DFT results

We ran r2SCAN+D4 on AgBi₂FO₃ in P2₁/m and found that its formation energy is -1.3 eV per atom.
We ran HSE06 on HfZrRuCo in F-43m (remark: doubtful: it includes the strain energy of another functional's geometry) and found that its formation energy is -0.7 eV per atom.
We ran PBEsol on ordered Cs₀.₄Li₀.₆I in C2/m and found that its formation energy is -1.5 eV per atom.
When Co₈In in I4/mmm is calculated with MACE-MPA-0 (machine-learned potential), the formation energy is 0.1 eV per atom.
We ran r2SCAN+D3(BJ) on a sheet of Hf₂Se₈SnV in P2/m (1L) (remark: not the ground state) and found that its formation energy is -0.9 eV per atom.
We ran r2SCAN+rVV10 on Cs4CuNi3As4 in P1 (remark: doubtful: it includes the strain energy of another functional's geometry) and found that its formation energy is -0.4 eV per atom.
We ran BEEF-vdW on Cu₃SSe₃Ta in R3m and found that its formation energy is -0.5 eV per atom.
When Mg₂PdSn₂ in I4₁/amd is calculated with r2SCAN+rVV10 (remark: doubtful: it includes the strain energy of another functional's geometry), the formation energy is -0.4 eV per atom.